Calculated properties

an individual Hf adatom at the Ir(111) B-step with triangular microfacets was studied in transition-state theory on PBEsol with r2SCAN+rVV10's prefactor (remark: the same calculation in r2SCAN+rVV10 missed its lab check on barriers), where its terrace hopping rate per path at 25 °C equals 190000 s⁻¹, its terrace hopping rate per path at 100 °C equals 4.9e+06 s⁻¹, its terrace hopping rate per path at 250 °C equals 2e+08 s⁻¹ and its terrace hopping rate per path at 400 °C equals 1.6e+09 s⁻¹.